Computed values

r2SCAN+rVV10 predicts that pentakis(dimethylamido)tantalum adsorbed on a full inhibitor layer of butanethiol (bound by BuSH → C4H9* + S* + ½ H2; 2.7 per nm²) on clean W(110) (1.48 nm² of surface per supercell) has a shortest distance from the molecule's H to an inhibitor's H of 2.16 Å, a height of the precursor's Ta above the undisturbed layer's top heavy atom of 2.6 Å and a net Bader charge of the adsorbed molecule of 0.01 e.

r2SCAN+rVV10 predicts that tetrakis(dimethylamido)zirconium adsorbed on a full inhibitor layer of acetic acid (bound by AcOH → C2H3O2* + ½ H2; 6.7 per nm²) on bare Cu(111) (1.48 nm² cell) has a shortest distance from the molecule's H to an inhibitor's H of 2.24 Å, a height of the precursor's Zr above the undisturbed layer's top heavy atom of 3.7 Å and a net Bader charge of the adsorbed molecule of 0.02 e.

r2SCAN+rVV10 predicts that tetrakis(ethylmethylamido)hafnium adsorbed on a full inhibitor layer of butanal (bound by butanal → C4H7O* + ½ H2; 3.8 per nm²) on clean Ru(0001) (1.57 nm² of surface per supercell) has a shortest distance from the molecule's H to an inhibitor's H of 2.02 Å, a height of the precursor's Hf above the undisturbed layer's top heavy atom of 2.6 Å and a net Bader charge of the adsorbed molecule of 0.02 e.

r2SCAN+rVV10 predicts that tricarbonyl(1,3-cyclohexadiene)ruthenium adsorbed on a full inhibitor layer of pyridine (bound by pyridine → C5H4N* + ½ H2; 4.5 per nm²) on clean (100) surface of TiN (1.78 nm² of surface per supercell) (remark: its electronic state is in doubt) has a shortest distance from the molecule's H to an inhibitor's H of 2.17 Å, a height of the precursor's Ru above the undisturbed layer's top heavy atom of 3.8 Å and a net Bader charge of the adsorbed molecule of -0.02 e.

r2SCAN+rVV10 predicts that methoxo(methyl)bis(methylcyclopentadienyl)hafnium adsorbed on a full inhibitor layer of (dimethylamino)trimethylsilane (bound by SiMe3(NMe2) + H* → SiC3H9* + C2H7N; 2.8 per nm²) on amorphous SiO₂ film surface with an areal OH density of 4.1/nm² (1.45 nm² of surface per supercell) (remark: one patch of a glass that a learned potential made; the slab has a lower form) has a shortest distance from the molecule's H to an inhibitor's H of 2.14 Å, a height of the precursor's Hf above the undisturbed layer's top heavy atom of 2.3 Å and a net Bader charge of the adsorbed molecule of 0.00 e.

r2SCAN+rVV10 gives tetrakis(ethylmethylamido)hafnium adsorbed on a full inhibitor layer of butylphosphonic acid (bound by BuPO3H2 + OH* → PC4H10O3* + H2O; 3.3 per nm²) on amorphous HfO₂ film surface with an areal OH density of 6.7/nm² (1.19 nm² of surface per supercell) (remark: one patch of a glass that a learned potential made) a shortest distance from the molecule's H to an inhibitor's H of 2.23 Å, a height of the precursor's Hf above the undisturbed layer's top heavy atom of 3.3 Å and a net Bader charge of the adsorbed molecule of 0.02 e.

r2SCAN+rVV10 gives bis(tert-butylimido)bis(dimethylamido)molybdenum adsorbed on a full inhibitor layer of butanethiol (bound by BuSH → C4H9S* + ½ H2; 5.9 per nm²) on clean Mo(110) (1.54 nm² of surface per supercell) a shortest distance from the molecule's H to an inhibitor's H of 2.17 Å, a height of the precursor's Mo above the undisturbed layer's top heavy atom of 4.2 Å and a net Bader charge of the adsorbed molecule of 0.01 e.

r2SCAN+rVV10 predicts that tricarbonyl(trimethylenemethane)ruthenium adsorbed on a full inhibitor layer of acetylacetone (enol) (bound by Hacac + NH2* → C5H7O2* + NH3; 3.4 per nm²) on NH₂/NH-terminated amorphous Si₃N₄ (4.3 NH₂/nm², 4.3 NH/nm²) (1.16 nm² of surface per supercell) (remark: one patch of a glass that a learned potential made; the slab has a lower form) has a shortest distance from the molecule's H to an inhibitor's H of 2.27 Å, a height of the precursor's Ru above the undisturbed layer's top heavy atom of 2.2 Å and a net Bader charge of the adsorbed molecule of 0.00 e.